DFT results

tetragonal zirconium dioxide, silver-for-zirconium substitution (Ag_{Zr}) | DD-RSH-CAM | distance from the Ag atom to its nearest neighbour, O (charge +1): 1.94 Å | displacement of the Ag atom from the lattice site (charge +1): 0.56 Å | distance from the Ag atom to its nearest neighbour, O (charge 0): 1.94 Å | displacement of the Ag atom from the lattice site (charge 0): 0.45 Å | distance from the Ag atom to its nearest neighbour, O (charge -1): 1.97 Å | displacement of the Ag atom from the lattice site (charge -1): 0.40 Å